DFT results

At the rev-vdW-DF2 level, CaIn2O4 (space group R-3m) shows a formation energy of -2.08 eV per atom. At the r²SCAN level, IrRu (space group I4₁/amd) shows a DOS within ~0.2 eV of EF of 0.848 states/eV per atom and an average band velocity magnitude at EF of 6.937 10⁵ m/s. At the PBEsol0 level, gallium(III) arsenate (space group P2₁/c) (constrained to the ScAsO₄ lattice) shows a calculated band gap of 2.43 eV. According to HSE06, spinel zinc gallium oxide (-0.8% uniaxial deformation along [001]) has a calculated band gap of 4.35 eV. At the PBEsol level, CrTiSiC₃ (space group P3m1) (constrained to the WTiSiC₃ lattice) shows a DOS within ~0.2 eV of EF of 0.410 states/eV per atom, a spin polarization near EF of 11.64 %, a Hill shear modulus of 42.35 GPa, an E_VRH of 115.7 GPa, an elastic stiffness constant C11 of 286.0 GPa and an elastic stiffness constant C12 of 98.08 GPa. According to HSE06, FeRuCo₁₆ (space group C2/m) has a DOS within ~0.4 eV of EF of 0.349 states/eV per atom, a spin polarization near EF of -35.01 % and a highest spin moment of any atom of 3.321 μ_B. At the WC level, Sr₂SiPtO₆ (space group I4/m) shows a formation energy of -2.30 eV per atom. At the ωB97X level, krypton (space group Im3̄m) shows a calculated band gap of 12.93 eV. In the lab, Kr (solid) shows a band gap of 11.6 eV (direct). At the SevenNet-l3i5 (machine-learned potential) level, MnNi₄Au (space group P1̄) (remark: not the ground state) shows a bulk modulus B0 of 171 GPa. According to HSE06+D3, Hf₄Se₅S₃ (space group Pm) (Pm configuration, 46% heteroatomic pairs) has a calculated band gap of 1.16 eV. At the MS0 level, Cs₄CdIn₂Cl₁₂ (space group R3̄m) (remark: doubtful) shows an orientationally averaged effective hole mass (harmonic average) of 1.959 m0. At the WC level, RuSn₂ (space group P4/mmm) (remark: doubtful: it includes the strain energy of another functional's geometry) shows a formation energy of -0.10 eV per atom.